an N DB with three Ga back bonds near the Al2O3/(0001) Al0.25Ga0.75N interface (at a depth of 1.2 Å in Al0.25Ga0.75N, measured from interface 2 between its N face (000-1) and Al2O3) was studied in HISS (remark: one site in one model; shallow levels aren't counted), where its stable charge with the Fermi level at the VBM of Al0.25Ga0.75N equals 0.00 e and its stable charge with the Fermi level at the CBM of Al0.25Ga0.75N equals -1 e.

Within hybrid DFT (HSE06), a near-interface N dangling bond with two Si back bonds for Si3N4 on polar-oriented Al0.25Ga0.75N (3.3 Å into the amorphous Si3N4 from interface 1, the metal face, (0001), of Al0.25Ga0.75N against Si3N4) (remark: one site in one model; shallow levels aren't counted; the defect moves or rebonds away from this site) is found to have a stable charge with the Fermi level at the VBM of Al0.25Ga0.75N of 1 e and a stable charge with the Fermi level at the CBM of Al0.25Ga0.75N of -1 e.